the Bethe-Salpeter equation (on r2SCAN's bands, from G0W0's gap) gives Sc2Ge2O7 in Fd-3m (gap: G0W0) a calculated E_opt (lowest bright exciton, QP gap from G0W0) of 5.84 eV.
the Bethe-Salpeter equation (on r2SCAN's bands, from G0W0's gap) predicts that CaO2 in C2/c (gap: G0W0) has a calculated E_opt (lowest bright exciton, QP gap from G0W0) of 6.00 eV.